CuPt-ordered In0.5Ga0.5P in R3m, (11-20) surface plane, 6.0 Å slab / rSCAN (remark: doubtful: it includes the strain energy of another functional's geometry) / E_surf: 0.79 J/m^2
rhombohedral Ti4NbReIr2 in R-3m, V_Re^{0} center, 32-atom supercell, elemental reference states / PET-MAD-S 1.6 (machine-learned potential) / E_f: 1.66 eV
layered α-lithium aluminum oxide, (11-20) surface plane, 11.2 Å slab / PBE+D3(BJ) / CBM depth below vacuum: 2.15 eV
InAlGa2As3Sb in Cm / SevenNet-l3i5+D3(BJ) (machine-learned potential) / V/N: 25.9 Å³/atom
cubic CsRbSnBr6 in F-43m, (110) surface plane, 3.9 Å slab / DFT (PBE) / mean distance to the closest neighbouring atom: 2.867 Å / height difference between the highest and lowest nuclei in the film: 3.765 Å / shortest nearest-neighbor distance: 2.658 Å
ilmenite-type magnesium metagermanate, (0001) surface plane, 9.2 Å slab / MACE-MPA-0 (machine-learned potential) / E_surf: 1.03 J/m^2
hexagonal MnCo in P-6m2, (11-20) surface plane, 4.9 Å slab / DFT-LDA (remark: doubtful) / DOS within ~0.2 eV of E_F: 1.952 states/eV per atom
rhombohedral TiHfCN in R3m, (11-20) surface plane, 6.3 Å slab / DFT (PBEsol) / E_surf: 3.35 J/m^2
trigonal GaAlNP in P3m1, Ga_P^{0} center (next to 3 Al and 1 Ga), in-plane strain: +0.8% biaxial, plane: (0001), cell size: 32 atoms, μ_i = μ_i(pure element) / DFT (PBE) (remark: doubtful) / E_f: 2.36 eV
3R-MoSSe in R3m / MACE-MPA-0+D3(BJ) (machine-learned potential) / ΔE_f: -0.84 eV/atom
trigonal In2AlN3 in P3m1, V_In^{0} center (site 3 of 4), periodic cell with 36 atoms / r2SCAN meta-GGA / total magnetic moment per cell: 2.999 Bohr magnetons
B6C3SeS2, 2D form / DFT (PBEsol) / directionally averaged hole effective mass (harmonic mean): 0.388 m_0 / frequency of the highest optical mode at Γ in the computed cell: 1005 cm^-1